Within r2SCAN meta-GGA, an In atom (neighbours O at 2.02, 2.03, 2.15, 2.32 and 2.42 Å; nearest metal In at 3.12 Å; 2.77 Å from the defect) at an O vacancy (charge +1; the missing O was bonded to 3 In and 1 Ga; nearest metals In at 2.1 Å, In at 2.3 Å, Ga at 2.7 Å, In at 2.8 Å and In at 3.6 Å) in amorphous InGaZnO4 (cooled at 270 K/ps) (remark: a learned potential made the glass; it may ionize in a larger cell; this form is never the stable one in HSE06) is found to have a net s spin on the atom (in its PAW sphere) of 0.007 electrons, a net p spin on the atom (in its PAW sphere) of -0.001 electrons and a net d spin on the atom (in its PAW sphere) of 0.000 electrons.